First-principles data

1. gas-phase EI fragmentation Mo(CF3)F5 + e⁻ → [Mo(CF3)F4]⁺ (rearrangement ion) + F + 2e⁻: PBE0-D3(BJ)//ωB97X-D3(BJ) (remark: not checked against measurements) minimum energy thermochemically required for the reaction at 0 K 12.53 eV
2. dissociative electron attachment to gas-phase H3PO3 yielding H⁻ and HOPHO2, parent molecule: phosphonic acid: CCSD(T)//ωB97X-D3(BJ) (remark: not checked against measurements) minimum energy thermochemically required for the reaction at 0 K 4.24 eV
3. gas-phase dissociative ionization e⁻ + BCl(NMe3) → BCl + NMe3⁺ + 2 e⁻: PBE0-D3(BJ)//ωB97X-D3(BJ) (remark: not checked against measurements) minimum energy thermochemically required for the reaction at 0 K 8.19 eV
4. dissociative electron attachment to gas-phase SiBrI yielding Br⁻ and SiI: B2GP-PLYP-D3(BJ)//ωB97X-D3(BJ) (remark: not checked against measurements) minimum energy thermochemically required for the reaction at 0 K 0.34 eV
5. dissociative electron attachment to gas-phase CF3O yielding F⁻ and COF2, parent molecule: trifluoromethoxy radical: CCSD(T)//ωB97X-D3(BJ) (remark: not checked against measurements) minimum energy thermochemically required for the reaction at 0 K -2.34 eV
6. gas-phase EI fragmentation SnI3 + e⁻ → [SnI2]⁺ (rearrangement ion) + I + 2e⁻: PBE0-D3(BJ)//ωB97X-D3(BJ) (remark: not checked against measurements) minimum energy thermochemically required for the reaction at 0 K 9.78 eV
7. gas-phase dissociative ionization e⁻ + PH2(iPr) → PH(iPr) + H⁺ + 2 e⁻: B2GP-PLYP-D3(BJ)//ωB97X-D3(BJ) (remark: not checked against measurements) minimum energy thermochemically required for the reaction at 0 K 16.91 eV
8. gas-phase dissociative ionization e⁻ + Ga(EtCp)Me → GaMe⁺ + EtCp + 2 e⁻: PBE0-D3(BJ)//ωB97X-D3(BJ) (remark: not checked against measurements) minimum energy thermochemically required for the reaction at 0 K 8.96 eV
9. the gas-phase dissociative electron attachment e⁻ + AlMe2(CF3) → AlMe2 + CF3⁻: CCSD(T)//ωB97X-D3(BJ) (remark: not checked against measurements) minimum energy thermochemically required for the reaction at 0 K 1.83 eV
10. gas-phase ion-pair formation e⁻ + CH2OMe → CH3OCH⁺ + H⁻ + e⁻, parent molecule: methoxymethyl radical: ωB97M-V//ωB97X-D3(BJ) (remark: not checked against measurements) minimum energy thermochemically required for the reaction at 0 K 10.87 eV
11. gas-phase ion-pair formation e⁻ + Ru(dmbd)(CO)2 → Ru(dmbd)(CO)⁻ + CO⁺ + e⁻, dmbd: 2,3-dimethylbutadiene: B2GP-PLYP-D3(BJ)//ωB97X-D3(BJ) (remark: not checked against measurements) minimum energy thermochemically required for the reaction at 0 K 15.28 eV
12. gas-phase dissociative ionization e⁻ + GeHMe → GeH + CH3⁺ + 2 e⁻: B2GP-PLYP-D3(BJ)//ωB97X-D3(BJ) (remark: not checked against measurements) minimum energy thermochemically required for the reaction at 0 K 12.42 eV
13. gas-phase dissociative electron attachment e⁻ + BMe2(OEt) → BMe2 + OEt⁻: B2GP-PLYP-D3(BJ)//ωB97X-D3(BJ) (remark: not checked against measurements) minimum energy thermochemically required for the reaction at 0 K 4.19 eV
14. gas-phase ion-pair formation e⁻ + SiH2=NH → SiH2⁺ + NH⁻ + e⁻, parent molecule: silanimine: PBE0-D3(BJ)//ωB97X-D3(BJ) (remark: not checked against measurements) minimum energy thermochemically required for the reaction at 0 K 13.29 eV
15. the gas-phase ion-pair formation e⁻ + WO2(NH2)2 → WO(NH2)2⁺ + O⁻ + e⁻: B2GP-PLYP-D3(BJ)//ωB97X-D3(BJ) (remark: not checked against measurements) minimum energy thermochemically required for the reaction at 0 K 12.99 eV
16. the gas-phase dissociative ionization e⁻ + ZnHI → ZnI⁺ + H + 2 e⁻: B2GP-PLYP-D3(BJ)//ωB97X-D3(BJ) (remark: not checked against measurements) minimum energy thermochemically required for the reaction at 0 K 11.40 eV
17. the gas-phase dissociative electron attachment e⁻ + ZrCl2Br2 → ZrCl2Br + Br⁻: B2GP-PLYP-D3(BJ)//ωB97X-D3(BJ) (remark: not checked against measurements) minimum energy thermochemically required for the reaction at 0 K 1.08 eV
18. gas-phase dissociative ionization e⁻ + IrMeF2 → IrMeF + F⁺ + 2 e⁻: CCSD(T)//ωB97X-D3(BJ) (remark: not checked against measurements; a ground state's spin is unsure) minimum energy thermochemically required for the reaction at 0 K 21.84 eV
19. gas-phase dissociative ionization e⁻ + CF2CFCF2 → CF2=C=CF2⁺ + F + 2 e⁻, parent molecule: pentafluoroallyl radical: ωB97M-V//ωB97X-D3(BJ) (remark: not checked against measurements) minimum energy thermochemically required for the reaction at 0 K 12.82 eV
20. the gas-phase dissociative electron attachment e⁻ + ScI → Sc + I⁻: r2SCAN-D4//ωB97X-D3(BJ) (remark: not checked against measurements; a ground state's spin is unsure) minimum energy thermochemically required for the reaction at 0 K 0.55 eV
21. gas-phase dissociative electron attachment e⁻ + ScCl3(NHMe2) → ScCl2(NHMe2) + Cl⁻: ωB97M-V//ωB97X-D3(BJ) (remark: not checked against measurements) minimum energy thermochemically required for the reaction at 0 K 1.74 eV
22. gas-phase dissociative electron attachment e⁻ + Sn(NMe2)2 → Sn(NMe2)⁻ + NMe2: B2GP-PLYP-D3(BJ)//ωB97X-D3(BJ) (remark: not checked against measurements) minimum energy thermochemically required for the reaction at 0 K 1.99 eV
23. gas-phase ion-pair formation e⁻ + Ti(NEtMe)3 → Ti(NEtMe)2⁺ (rearranged) + NEtMe⁻ + e⁻: r2SCAN-D4//ωB97X-D3(BJ) (remark: not checked against measurements) minimum energy thermochemically required for the reaction at 0 K 8.08 eV
24. gas-phase dissociative electron attachment e⁻ + SiF3(dmae) → SiF3⁻ + dmae, dmae: 2-dimethylaminoethoxo: r2SCAN-D4//ωB97X-D3(BJ) (remark: not checked against measurements) minimum energy thermochemically required for the reaction at 0 K 2.92 eV
25. gas-phase dissociative electron attachment e⁻ + InCl2(OtBu) → InCl(OtBu)⁻ + Cl: B2GP-PLYP-D3(BJ)//ωB97X-D3(BJ) (remark: not checked against measurements) minimum energy thermochemically required for the reaction at 0 K 0.69 eV
26. gas-phase electron-impact dissociative ionization e + V(NH2)3 → V(NH2)2⁺ + NH2 + 2e: ωB97M-V//ωB97X-D3(BJ) (remark: not checked against measurements) minimum energy thermochemically required for the reaction at 0 K 10.36 eV
27. SiHBr + Br⁺ + 2e⁻ channel in the electron ionization of gas-phase SiHBr2: B2GP-PLYP-D3(BJ)//ωB97X-D3(BJ) (remark: not checked against measurements) minimum energy thermochemically required for the reaction at 0 K 14.35 eV
28. dissociative electron attachment to gas-phase RuBr(CO)3 producing RuBr(CO)2⁻ and CO: CCSD(T)//ωB97X-D3(BJ) (remark: not checked against measurements) minimum energy thermochemically required for the reaction at 0 K -1.74 eV
29. gas-phase dissociative ionization e⁻ + ZnH(hmds) → Zn(hmds)⁺ + H + 2 e⁻, hmds: bis(trimethylsilyl)amido: r2SCAN-D4//ωB97X-D3(BJ) (remark: not checked against measurements) minimum energy thermochemically required for the reaction at 0 K 10.71 eV
30. dissociative ionization of gas-phase GaOBr by electron impact to give GaBr⁺ + O + 2e⁻: B2GP-PLYP-D3(BJ)//ωB97X-D3(BJ) (remark: not checked against measurements) minimum energy thermochemically required for the reaction at 0 K 12.73 eV
31. dissociative electron attachment to gas-phase Si(CF3)F2 yielding F⁻ and Si(CF3)F: r2SCAN-D4//ωB97X-D3(BJ) (remark: not checked against measurements) minimum energy thermochemically required for the reaction at 0 K 2.03 eV
32. the gas-phase dissociative ionization e⁻ + B(iPr)Cl2 → B(iPr)Cl⁺ + Cl + 2 e⁻: r2SCAN-D4//ωB97X-D3(BJ) (remark: not checked against measurements) minimum energy thermochemically required for the reaction at 0 K 11.66 eV